First-principles data

HSE06 on r²SCAN geometries gives a Zn atom (bonded to 4 O; 3.63 Å from the defect) at interstitial H (charge -1; as H on metal; nearest metals Ga at 1.6 Å, Ga at 2.4 Å, Zn at 3.0 Å, Zn at 3.2 Å and Zn at 3.3 Å) in amorphous oxide of Ga and Zn in the atomic ratio 1:2 (remark: such values missed their lab check; a learned potential made the glass; usually not the lowest form at this charge; includes a lasting rearrangement of the glass) a ⁶⁷Zn quadrupole coupling C_Q (eQV_zz/h) of 33.4 MHz. HSE06 on r²SCAN geometries predicts that a Zn atom (bonded to 4 O at 1.92 to 2.04 Å) in a-InGaZnO (In:Ga:Zn = 1:4:1) (quenched structure 6, no defects) (remark: such values missed their lab check; a learned potential made the glass) has a ⁶⁷Zn quadrupole coupling C_Q (eQV_zz/h) of -22.9 MHz. LAK on r²SCAN geometries predicts that a Zn atom (with a share of the trapped electrons; neighbours O at 1.97, 2.02 and 2.22 Å; nearest metal Ga at 2.44 Å; 2.02 Å from the defect) at an O vacancy with one H 2.4 Å away (charge -1; as H on metal; the missing O was bonded to 3 Ga; the metals nearest to the vacant site are Ga at 1.4 Å, Zn at 2.0 Å, Ga at 2.3 Å, Zn at 3.0 Å and Ga at 3.2 Å) in a-InGaZnO (In:Ga:Zn = 1:2:1) (remark: such values missed their lab check; a learned potential made the glass; metals trap two of the electrons, and in HSE06 such forms are almost never as stable as charge +1; the sign means little, as η is near 1) has a ⁶⁷Zn quadrupole coupling C_Q (eQV_zz/h) of -29.6 MHz and a η_Q of 0.89. r2SCAN gives a Zn atom (bonded to 4 O at 1.93 to 2.02 Å) in amorphous oxide of Ga and Zn in the atomic ratio 1:5 (quenched structure 6, no defects) (remark: such values missed their lab check; a learned potential made the glass) a ⁶⁷Zn quadrupole coupling C_Q (eQV_zz/h) of 29.7 MHz and a η_Q of 0.11. LAK on r²SCAN geometries gives a Zn atom (bonded to 5 O; 3.50 Å from the defect) at interstitial H (charge -1; as a hydroxyl; nearest metals Zn at 2.3 Å, Zn at 2.3 Å, Zn at 2.6 Å, Zn at 2.7 Å and In at 2.8 Å) in a-InGaZnO (In:Ga:Zn = 1:3:6) (remark: such values missed their lab check; a learned potential made the glass; metals trap two of the electrons, and in HSE06 such forms are almost never as stable as charge +1; the sign means little, as η is near 1) a ⁶⁷Zn quadrupole coupling C_Q (eQV_zz/h) of 5.3 MHz. LAK on r²SCAN geometries predicts that a Zn atom (bonded to 3 O; to 4 O without the defect; 3.04 Å from the defect) at interstitial H (charge -1; as a hydroxyl; nearest metals Zn at 2.4 Å, Zn at 2.9 Å, In at 2.9 Å, Zn at 2.9 Å and In at 3.0 Å) in amorphous oxide of In and Zn in the atomic ratio 1:3 (remark: such values missed their lab check; a learned potential made the glass; it may ionize in a larger cell; metals trap two of the electrons, and in HSE06 such forms are almost never as stable as charge +1; includes a lasting rearrangement of the glass) has a ⁶⁷Zn quadrupole coupling C_Q (eQV_zz/h) of 53.4 MHz. HSE06 on r²SCAN geometries predicts that a Zn atom (bonded to 4 O at 1.89 to 2.04 Å) in a-InGaZnO (In:Ga:Zn = 2:1:3) (quenched structure 6, no defects) (remark: such values missed their lab check; a learned potential made the glass) has a ⁶⁷Zn quadrupole coupling C_Q (eQV_zz/h) of -21.6 MHz. r2SCAN predicts that a Zn atom (bonded to 4 O at 1.88 to 2.07 Å) in amorphous oxide of In and Zn in the atomic ratio 1:1 (quenched structure 6, no defects) (remark: such values missed their lab check; a learned potential made the glass) has a ⁶⁷Zn quadrupole coupling C_Q (eQV_zz/h) of -30.8 MHz and a η_Q of 0.33. r2SCAN gives a Zn atom (bonded to 4 O; 3.64 Å from the defect) at interstitial H (charge +1; as a hydroxyl; nearest metals Ga at 2.4 Å, Ga at 2.4 Å, Zn at 2.5 Å, Zn at 2.6 Å and Zn at 2.9 Å) in amorphous oxide of Ga and Zn in the atomic ratio 1:1 (remark: such values missed their lab check; a learned potential made the glass) a ⁶⁷Zn quadrupole coupling C_Q (eQV_zz/h) of 32.8 MHz and a η_Q of 0.29. r2SCAN gives a Zn atom (bonded to 5 O; to 4 O without the defect; 2.46 Å from the defect) at interstitial H (charge -1; as a hydroxyl; nearest metals Zn at 2.5 Å, In at 2.6 Å, In at 2.8 Å, In at 2.9 Å and In at 3.3 Å) in a-InGaZnO (In:Ga:Zn = 10:1:1) (remark: such values missed their lab check; a learned potential made the glass; it may ionize in a larger cell; metals trap two of the electrons, and in HSE06 such forms are almost never as stable as charge +1) a ⁶⁷Zn quadrupole coupling C_Q (eQV_zz/h) of -24.0 MHz and a η_Q of 0.59. LAK on r²SCAN geometries predicts that a Zn atom (bonded to 3 O; to 4 O without the defect; 1.70 Å from the defect) at an O vacancy (charge 0; the missing O was bonded to 1 In and 3 Zn; nearest metals Zn at 1.7 Å, Zn at 1.7 Å, Zn at 1.7 Å, In at 2.5 Å and In at 3.4 Å) in amorphous oxide of In and Zn in the atomic ratio 1:5 (remark: such values missed their lab check; a learned potential made the glass) has a ⁶⁷Zn quadrupole coupling C_Q (eQV_zz/h) of 19.6 MHz. r2SCAN gives a Zn atom (bonded to 4 O; 3.68 Å from the defect) at interstitial H (charge -1; as H on metal; nearest metals Zn at 1.6 Å, Zn at 1.7 Å, In at 2.8 Å, Zn at 2.8 Å and Zn at 3.3 Å) in amorphous oxide of In and Zn in the atomic ratio 1:2 (remark: such values missed their lab check; a learned potential made the glass; usually not the lowest form at this charge) a ⁶⁷Zn quadrupole coupling C_Q (eQV_zz/h) of -21.7 MHz and a η_Q of 0.51. LAK on r²SCAN geometries gives a Zn atom (bonded to 4 O; 2.97 Å from the defect) at interstitial H (charge -1; as a hydroxyl; nearest metals Zn at 2.3 Å, Zn at 2.4 Å, Zn at 2.5 Å, In at 2.5 Å and Zn at 2.8 Å) in a-InGaZnO (In:Ga:Zn = 5:1:6) (remark: such values missed their lab check; a learned potential made the glass; it may ionize in a larger cell; metals trap two of the electrons, and in HSE06 such forms are almost never as stable as charge +1) a ⁶⁷Zn quadrupole coupling C_Q (eQV_zz/h) of 20.3 MHz. r2SCAN gives a Zn atom (bonded to 4 O at 1.89 to 2.04 Å) in amorphous In-Zn oxide (In:Zn = 2:1) (defect-free, quenched sample 5) (remark: such values missed their lab check; a learned potential made the glass) a ⁶⁷Zn quadrupole coupling C_Q (eQV_zz/h) of 43.8 MHz and a η_Q of 0.53. LAK on r²SCAN geometries predicts that a Zn atom (bonded to 5 O; 3.37 Å from the defect) at interstitial H (charge -1; as H on metal; nearest metals Ga at 1.6 Å, Ga at 2.7 Å, Ga at 3.2 Å, Ga at 3.2 Å and Zn at 3.4 Å) in amorphous oxide of Ga and Zn in the atomic ratio 5:1 (remark: such values missed their lab check; a learned potential made the glass; usually not the lowest form at this charge; includes a lasting rearrangement of the glass) has a ⁶⁷Zn quadrupole coupling C_Q (eQV_zz/h) of 20.0 MHz. HSE06 on r²SCAN geometries gives a Zn atom (bonded to 4 O at 1.86 to 2.08 Å) in a-InGaZnO (In:Ga:Zn = 2:3:1) (quenched structure 3, no defects) (remark: such values missed their lab check; a learned potential made the glass; the sign means little, as η is near 1) a ⁶⁷Zn quadrupole coupling C_Q (eQV_zz/h) of -24.3 MHz.